Simulation summary

Within PBEsol ΔSCF on r²SCAN+rVV10 geometries, a C atom (in C8H21HfO4; bonded to 2 H, O and C; C-O 1.42 Å, C-C 1.51 Å; one of 3 alike) of reacted Hf(OEt)4 (turned into C8H21HfO4 (with H from the slab, on O)) on α-cristobalite SiO2(101) with 4.9 single silanols per nm² (coverage 0.61 per nm²) (remark: not checked against measurements; other products may be lower) is found to have a core-level C 1s binding-energy shift (relative to C bonded to 2 H, O and C in gaseous Hf(OEt)4) of -0.50 eV.

A C atom (in C9H24NO3Si, which has no bond to the surface; bonded to 3 H and C; one of 3 alike) of reacted (3-aminopropyl)triethoxysilane (turned into C9H24NO3Si (with H from the slab, with no bond to the surface)) on Ru(0001), with a full layer of H in fcc hollows (coverage 0.63 per nm²) was studied in r²SCAN ΔSCF on r²SCAN+rVV10 geometries (remark: not checked against measurements; other products may be lower; the hole is probably overscreened in this small cell), where its core-level C 1s binding-energy shift (relative to C bonded to 3 H and C in gaseous APTES, after adding the adsorbate-free surface's work function) equals 0.10 eV and its final-state (screening) part of the C 1s shift (relative to C bonded to 3 H and C in gaseous APTES, after adding the adsorbate-free surface's work function) equals -1.47 eV.

Within r²SCAN ΔSCF, C on O's site next to Cl on O's site in alpha-Al2O3 (space group R-3c) (charge +1, atom: C with 4 Al at 1.97 to 2.08 Å and 1 Cl at 1.99 Å, part of the defect) (remark: such values missed their lab check; less sure, as charge may have moved towards the hole) is found to have a C 1s XPS chemical shift vs. C on the Al site (q = +1) of -8.17 eV and a core-hole screening contribution to the C 1s binding-energy shift with respect to substitutional C_Al with charge +1 of -0.54 eV.